[r2SCAN] Al₇BN₈ [#8], Ir replacing B, an ordered alloy (remark: this charge state isn't settled): dNN(Ir–N) at q = -1 = 2.15 angstrom, Ir dopant offset from the lattice site at q = -1 = 0.08 angstrom, dNN(Ir–N) at q = -2 = 2.14 angstrom, Ir dopant offset from the lattice site at q = -2 = 0.39 angstrom